Computed values

Q: What does DFT-r2SCAN give for NbBiBa2O6 (Amm2, orthorhombic) (at 5 GPa) (remark: doubtful: the k-mesh, or the interpolation on it, may be too coarse)?
A: The volume is 16 Å³/atom.

Q: What does DFT-PBE give for Mn3Ta3Sb2 (Pmm2, orthorhombic) (+1.2% biaxial strain in the (010) plane)?
A: The DOS near EF (about ±0.2 eV) is 0.654 states/eV per atom, the spin polarization around the Fermi energy is 30.57 %, the highest spin moment of any atom is 2.439 μ_B, the strain-induced change in total energy is 4.581 meV atom⁻¹ and the average in-plane normal stress (+ tensile, − compressive) is 3.601 GPa.